First-principles data

At the BKS (force field) level, monoclinic O2 Si1 [C2/m] shows an energy relative to the anatase structure of 84.67 meV/atom. At the PBEsol+U level, anatase (TiO₂) (initialized in the C2/c phase) (remark: doubtful: it includes the strain energy of another functional's geometry) shows an energy relative to the anatase structure of -0.460 meV/atom.